We ran DFT-PBEsol on the band of the O-C stretch of CH3 bonded to O (the lower in wavenumber of 2 such; one mode per cell) at the reacting site after the step O-Hf(OMe)3* → O-HfH(OMe)2* + H2C=O (earlier: Hf(OMe)4 monomer binds at O-H and loses OMe as MeOH) on α-cristobalite SiO2(101) surface with 4.9 single silanol groups per nm² (1.6 nm² cell) (remark: such values missed their lab check in r2SCAN+rVV10; another conformer than in r2SCAN+rVV10; the product may have lower forms) and found that its harmonic wavenumber is 1063 cm^-1.